1. (100)-oriented SrIrBN surface in P4/nmm, #129, 13.1 Å film: HSE12 workfunction 3.63 eV
2. (110)-oriented Sr2Ca2Mg surface in I4/mmm, #139, 5.9 Å film: r²SCAN workfunction 2.62 eV
3. (10-10)-oriented LaAg3Zn2 surface in P63/mmc, #194, 7.9 Å film: HSE06 (remark: doubtful: the cells may differ in a second way, such as a distortion that only some of them made, so their differences needn't come from the stated change) workfunction 4.09 eV
4. VSnS2Se2 in Pm, #6, two-dimensional crystal, 1 layer: rev-vdW-DF2 (remark: doubtful) workfunction 5.71 eV
5. (101)-oriented Mg5Y surface in P4/mmm, #123, 13.3 Å film: HSE06 workfunction 3.52 eV
6. Mn2Rh3Ge, film, in (010) orientation,, about 13 Å thick (on the ordered crystal's own axes): HSEsol workfunction 4.60 eV
7. (11-20)-oriented AgMnSe2 surface in P-3m1, #164, 5.6 Å film: HSE06 workfunction 5.55 eV
8. (11-20)-oriented ZrTiB4 surface in P6/mmm, #191, 6.2 Å film: LDA workfunction 4.50 eV
9. (10-10)-oriented Ta2Nb surface in P-3m1, #164, 8.0 Å film: SCAN workfunction 3.94 eV
10. (001)-oriented Ti3W surface in Cmcm, #63, 4.4 Å film: HSE12s workfunction 4.10 eV
11. (001)-oriented VCu2 surface in I4/mmm, #139, 11.3 Å film: HSE06 workfunction 3.81 eV
12. Nb2TiMoC4 in I-4m2, (100) surface, 8.8 Å film: r2SCAN+D3(BJ)-ATM workfunction 3.71 eV